Fe5Pd5Pt2 (C2/m)
functional: HSE06 hybrid DFT
calculated energy gap: 0.0 eV

C12H20N10O6Zn (P-1)
functional: r²SCAN+rVV10
energy offset between the first and second valence bands: 0.06 eV